Calculated properties

When Cs2HfTe3 [P21/c] is calculated with HSE06, the calculated band gap is 0.8 eV.
We ran r²SCAN on Lu2ZrO5 [Cmcm] and found that its V/N is 15 Å³ per atom.
We ran the study of doping limits (r²SCAN, against HSE06's band edges) on aluminum orthotantalate [Cmmm] and found that its p-type doping limit relative to the valence band maximum is 1.72 eV and its n-type doping limit (E_CBM − E_F) is -0.32 eV.
When CsZn2AlTe4 [C2221] is calculated with HSE06+D3, the calculated lowest direct bandgap is 2.31 eV, the calculated band gap including spin-orbit coupling is 2.09 eV, the mass density is 5.34 g/cm^3 and the energy relative to competing phases is 40 meV atom⁻¹.
We ran PBEsol on the (001) facet of Zr6AgAu2 [Fmmm] and found that its surface energy per unit area is 1.6 J m⁻².
We ran r²SCAN on CsTi2Ir8Sb2 [P4/mmm] and found that its net magnetic moment μ is 0.0 μ_B/atom.
We ran r²SCANh on In16Ga15Si2P31 [P1] and found that its V/N is 23 Å³ per atom.
We ran DD-r²SCANH with spin-orbit coupling on anglesite (plumbous sulfate) and found that its calculated band gap is 6.4 eV.
When La5Sn3Se [P63/mcm] is calculated with r²SCAN+rVV10, the K_0 is 58 GPa.
When Ti8NiIn3B12 [P-3] is calculated with r²SCAN, the V/N is 11 Å³ per atom.
We ran r²SCAN+rVV10 on monoclinic barium bismuth oxide [C2/m] and found that its formation energy from the elements is -2.1 eV/atom.
When GdPd15PSe31 [P1] is calculated with r²SCAN+rVV10, the shear elastic modulus is 20 GPa and the elastic modulus is 52 GPa.